DFT results

When In substituting for B at the (111) coherent twin boundary in BAs (space group F-43m) (rotation-type twin, net charge 0, vs. the equivalent bulk site) is calculated with HSE06 on r²SCAN geometries (VASP) (remark: not checked against measurements), the site energy E_site in hexagonal (ABA) stacking at a distance of 1.1 Å from the central plane of the fault in the anion-face direction is -0.143 eV and the segregation energy in a cubic-stacked layer 1.7 Å from the fault centre towards the cation face is -0.109 eV.
When Te_P at the ISF on the (111) plane in GaP (space group F-43m) (+1 charge state, referenced to the corresponding bulk site on the energetically favored side of the polar fault) is calculated with r²SCAN (VASP) (remark: not checked against measurements; uncertain by about 0.005 eV from the potential step across the fault), the site energy E_site in hexagonal (ABA) stacking at a distance of 0.4 Å from the central plane of the fault in the anion-face direction is -0.048 eV, the E_seg (hexagonal stacking, 2.8 Å from the fault midplane toward the cation face) is -0.038 eV, the site energy at 3.6 Å from the fault center toward the anion face (cubic stacking) is -0.011 eV, the segregation energy in a cubic-stacked layer 5.9 Å from the fault centre towards the cation face is -0.002 eV and the site energy at 9.9 Å from the fault center toward the anion face (cubic stacking) is 0.000 eV.